compound	space group	case	method	remark	electron effective mass m* [m_e]
HfZr3O8	P-4m2	+1.5% biaxial strain in the (001) plane	PW91	-	0.85
ordered Mg0.25Zn0.75O	Cc	-3% biaxial strain parallel to (001), zero out-of-plane strain	DFT (PBEsol)	-	0.22
ordered Ga0.5Al0.5As	Cm	+1.6% strain applied along the [100] axis	DFT-LDA	-	0.06
zinc metavanadate	C2	+2.25% biaxial strain parallel to (001), zero out-of-plane strain	DFT (PBEsol)	doubtful: the k-points may have missed a band edge, or a crossing of bands	4.06
cuprous aluminum chloride	P2/m	+2.4% strain applied along the [100] axis	PBE+D4	-	0.48
GaAlO3	Cm	+2% biaxial strain in the (001) plane	PBE+D3(BJ)	-	0.31
ordered CdS0.75Se0.25	P-43m	-	LDA+SOC	-	0.07
SnAl2BaO6	R32	-	vdW-DF	-	0.23